Computed values

Cs3Sr2US6 (space group C2/m) / r2SCAN+rVV10 / electron density of states mass 7.9 m_e / effective density of conduction states at 300 K 5.5e+20 per cm³ / distance to the next conduction band of its spin 0.01 eV / distance to the conduction bottom of the other spin 0.42 eV / hole density of states mass 20 m_e / effective density of valence states at 300 K 2.3e+21 per cm³